[HSE06] Cd7HgSeTe7 in Pmm2: theoretical energy band gap = 1.10 eV
[BLYP+U+D4] MgZn3Se4 in Pm: theoretical energy band gap = 1.56 eV
[r2SCAN] ordered Ga0.5Al0.5Se0.875S0.125 in P3m1, +4.5% biaxial strain in the (0001) plane: theoretical energy band gap = 0.54 eV
[r2SCAN] SrCuMnGe2 in I-4m2: theoretical energy band gap = 0.00 eV
[LC-ωPBE] Ba3Bi4O9 in R32: theoretical energy band gap = 6.67 eV
[HSE06] Y2Ga2Se in R-3m, +3% biaxial strain in the (0001) plane: theoretical energy band gap = 0.00 eV
[r²SCANh] Cd2ZnSSe2 in Cmc2_1: theoretical energy band gap = 2.04 eV
[HSE06] monoclinic Ga2Se3, +2% uniaxial strain along [001], other dimensions held: theoretical energy band gap = 2.09 eV [measured: unstrained Ga2Se3 (β, Cc): band gap = 2.04 eV (77 K, indirect, electroabsorption)]
[HSE06] RbKMoCl4Br2 in C2, +2.4% uniaxial strain along [001], other dimensions held: theoretical energy band gap = 1.34 eV
[GW (G₀W₀@HSE06)] ordered AgAlS1.5Te0.5 in C2, +1.6% uniaxial strain along [001]: theoretical energy band gap = 3.01 eV
[AM05] InGa5PSb5 in P3m1: theoretical energy band gap = 0.00 eV
[HSE06] Pb5SnS6 in P2/m, at 1.5 GPa: theoretical energy band gap = 0.39 eV